* AgAlS2 (space group #160): AFQMC E_coh 3.990 eV/atom
* NaLi2N9 (space group #12): AFQMC E_coh 4.064 eV/atom
* BaMgSbH (space group #156): AFQMC E_coh 3.071 eV/atom
* ICl (space group #8): AFQMC E_coh 1.503 eV/atom
* CsBH4 (space group #216): AFQMC E_coh 3.159 eV/atom
* Na2ClBr (space group P-4m2): AFQMC E_coh 3.094 eV/atom
* K2GeH6 (space group P-3m1): AFQMC E_coh 2.242 eV/atom
* MgSb2O6 (space group #12): AFQMC E_coh 4.353 eV/atom